Simulation summary

Within hybrid DFT (HSE06), H_i near the a-Al₂O₃/a-SiO₂ interface (on the a-SiO₂ side, 4.7 Å from interface 1, bonds: 1 O at charge +1, 1 Si at charge -1, Fermi level at the valence band maximum of a-Al₂O₃, chemical potential from H₂ molecules) (remark: one site in one model; the H stays a proton, with its electrons on the stack's own atoms; not converged with the cell's size; not checked against measurements) is found to have an E^f (q = 0) of 1.69 eV. The band of the bend of SiH bonded to three Si (4 modes per cell) at the reacting site after the step SnH4(g) → SnH3* + H* (at two bonded surface atoms (bare Si and bare Si)) on otherwise H-passivated (110) surface of Si (lateral cell size 1.3 nm²) was studied in r2SCAN+rVV10 (remark: the product may have lower forms), where its lowest harmonic frequency in the band equals 612 1/cm, its highest harmonic normal-mode frequency within the band equals 642 1/cm, its harmonic vibrational frequency for an electric field normal to the surface equals 639 1/cm and its harmonic wavenumber for an electric field parallel to the surface equals 630 1/cm. The etch step CCl4(g) → CCl3 (on 2 Rh) + Cl (on 3 Rh), where the CCl3 is held only through its Cl, with no bond from its C to the surface (CCl4 breaking its C-Cl bond) on bare Rh(111) (0.99 nm² cell) was studied in r2SCAN+rVV10 (remark: r2SCAN+rVV10's magnetism here may be an artefact), where its r(Cl-C) at the TS, bond broken equals 2.20 Å and its lower bound on the barrier's imaginary frequency along the reaction coordinate at the transition state equals 190 1/cm. The etch reaction CuCl2(s) + 2 PEt3(g) → CuCl2(PEt3)2(g) of CuCl₂ bulk phase in C2/m was studied in r2SCAN+rVV10, where its overall energy of reaction per atom etched equals -1.24 eV.